DFT results

When the (100) orthorhombic HfSnO4 surface (space group Cmmm, orthorhombic) (thickness t = 10.2 Å) is calculated with LDA, the electron affinity is 6.47 eV. We ran LDA on an isolated sheet of orthorhombic PbBr2 (space group Pnma, orthorhombic) (1 layer thick) and found that its electron affinity is 4.60 eV. Experiment gives HfO2 (phase not stated) an electron affinity of 2.5 eV. When the (100) tetragonal HfO2 surface (space group P4_2/nmc, tetragonal) (thickness t = 3.6 Å) is calculated with rev-vdW-DF2, the electron affinity is 2.63 eV. We ran HSE06 on a sheet of SnGeCr2Te6 (remark: doubtful) and found that its electron affinity is 4.36 eV. We ran r²SCAN+rVV10 on a sheet of PtS2 (space group P-3m1) (2 layers) and found that its electron affinity is 4.80 eV. We ran LDA on a sheet of BN and found that its electron affinity is 1.60 eV. We ran PBEsol on the (010) surface of Si2N2O (space group Cmc21) (8.3 Å film) and found that its electron affinity is 3.57 eV. When the (110) surface of zinc-blende HgSe (space group F-43m) (6.6 Å film) is calculated with PBE+D3(BJ), the electron affinity is 4.65 eV. We ran PBE on an isolated sheet of InTe and found that its electron affinity is 4.07 eV. We ran PBEsol on the (010) orthorhombic Li2AgCl3 surface (space group Immm, orthorhombic) (thickness t = 5.2 Å) and found that its electron affinity is 2.89 eV. We ran PBEsol on the (001) monoclinic InTaS2Se2 surface (space group P2_1/c, monoclinic) (thickness t = 9.5 Å) and found that its electron affinity is 4.66 eV. We ran PBEsol on the (110) zincblende AlP surface (space group F-43m, cubic) (thickness t = 9.7 Å) and found that its electron affinity is 4.81 eV. We ran LDA on a (110) film of SiO2 (about 11 Å thick, with Se for the outermost O) and found that its electron affinity is 4.26 eV. When the (100) surface of TiSiO4 (space group Cmmm) (12.5 Å film) is calculated with PBE, the electron affinity is 6.26 eV. When the (11-20) rhombohedral ordered In0.6Ga0.2Al0.2Sb surface (space group R3m, rhombohedral) (thickness t = 4.5 Å) is calculated with PBEsol, the electron affinity is 3.78 eV. When the (110) tetragonal ordered Sn0.5Si0.5C surface (space group I-42d, tetragonal) (thickness t = 10.1 Å) is calculated with PBE, the electron affinity is 4.58 eV.